Computed values

Calculations on substitutional cadmium on the aluminum site (next to 1 Al and 3 Te) in GaAl<sub>2</sub>Te<sub>3</sub> [C2/m] (1 in 12) with MACE-MPA-0 (machine-learned potential) (remark: doubtful: it includes the strain energy of another functional's geometry) yield an energy of substitution of 0.4 eV. Calculations on substitutional phosphorus on the selenium site (6-fold site) in a sheet of Bi<sub>2</sub>Se<sub>2</sub>Te (1 in 14) with r2SCAN+rVV10 (remark: doubtful) yield a work function of 5.6 eV. With HSE, we obtain for a neutral O vacancy (site 4 of 4) in MgZrTa2O8 [P2] (24-atom cell) a calculated largest spacing between adjacent energy levels near the Fermi level of 3.239 eV and a calculated occupied-unoccupied gap of 2.020 eV. With LDA, we obtain for substitutional hafnium on the tantalum site in TaVAl<sub>6</sub> [P4/mmm] (1 in 4) a density of electronic states g(E) within roughly 0.4 eV on either side of the Fermi level of 0.284 states/eV per atom. Calculations on Y<sub>6</sub>AuSe<sub>5</sub> [C2/m] with PET-MAD-S 1.6 (machine-learned potential) yield an isotropic shear modulus μ (Hill approximation) of 32.92 GPa, a Hill Young's modulus E<sub>H</sub> of 83.75 GPa, a Voigt-Reuss-Hill Poisson ratio ν<sub>VRH</sub> of 0.272, a longitudinal sound velocity v<sub>l</sub> (polycrystalline) of 4.099 km s⁻¹, a polycrystalline transverse sound velocity of 2.294 km s⁻¹ and a Debye temperature Θ<sub>D</sub> from the average sound velocity of 260.4 K. Calculations on the GdPdSb(10-10) surface [P6<sub>3</sub>mc] (7.9 Å film) with GGA-PBEsol yield a density of electronic states g(E) within roughly 0.2 eV on either side of the Fermi level of 0.261 states/eV per atom, an electron spin polarization in an energy window around E<sub>F</sub> of 39.24 % and a largest single-site spin moment (m<sub>max</sub>) of 6.964 μ_B. With rMS-RPBEl, we obtain for a neutral nitrogen vacancy (next to 3 Ge and 1 Zr) in Zr<sub>3</sub>Ge<sub>3</sub>N<sub>8</sub> [Imm2] (28-atom cell, from the pure elements) (remark: doubtful: it includes the strain energy of another functional's geometry) a formation energy of 1.1 eV. Calculations on substitutional barium on the potassium site in ordered K<sub>0.5</sub>Na<sub>0.5</sub>RuO<sub>3</sub> [C2/c] (1 in 4) with r2SCAN+D3(BJ) (remark: not the ground state) yield an energy of substitution of -2.3 eV. With HSE, we obtain for substitutional cobalt on the iridium site (site 2 of 3) in Y<sub>2</sub>FeIr<sub>4</sub>P<sub>3</sub> [C222] (1 in 12) an energy of substitution of 0.9 eV. With r2SCAN+SOC, we obtain for the Zn<sub>3</sub>S<sub>2</sub>Se(10-10) surface [P31m] (5.8 Å film) an E<sub>vac</sub> − E<sub>CBM</sub> of 3.4 eV. Calculations on substitutional scandium on the magnesium site in rocksaline MgMoN<sub>2</sub> (25% Sc) with r²SCAN yield a cell parameter a of 2.931 angstrom and a volumetric strain based on volume per atom of 2.131 %. With r²SCAN, we obtain for the TaPd<sub>2</sub>Zn(110) surface [P4/mmm] (8.0 Å film) an E<sub>surf</sub> of 2.1 J/m². With GGA-PBEsol, we obtain for the alpha-LiNbWO<sub>6</sub>(100) surface (9.4 Å film) an E<sub>surf</sub> of 0.8 J/m². Calculations on a neutral Ti-on-Zr antisite (site 2 of 2) in Zr2TiSn2Se10 [P3m1] (45-atom cell, from the pure elements) with LDA (remark: doubtful: it includes the strain energy of another functional's geometry) yield a formation energy of 1.0 eV. Calculations on Ti6CuSe2 [P-62m] with SevenNet-0 (machine-learned potential) yield a volume per atom of 16 A^3/atom. Calculations on a neutral nitrogen vacancy (site 5 of 6) in HfTa<sub>3</sub>N<sub>6</sub> [P2<sub>1</sub>/m] (40-atom cell) with GGA-PBEsol yield a density of electronic states g(E) within roughly 0.4 eV on either side of the Fermi level of 0.227 states/eV per atom.